Crystal; Symmetry; System; Theory; Remark; Fermi contact coupling constant of ¹¹¹Cd [MHz]; Anisotropic ¹¹¹Cd hyperfine coupling constant b (A∥ = a + 2b) [MHz]
zinc blende GaP; F-43m; Cd replacing Ga paired with O replacing P (Cd_Ga–O_P), charge -1, spin 1/2, about C3v symmetry, nucleus: Cd with 1 O at 2.43 Å and 3 P at 2.52 Å, part of the defect, 3.49 Å from the atom with the most spin; DD-PBE0 on HSE06 geometries; "this charge is never the stable one; probably depends on the cell's size; rough, as it's sensitive to the k-mesh; the isotropic part lacks core polarization"; -215; -14.9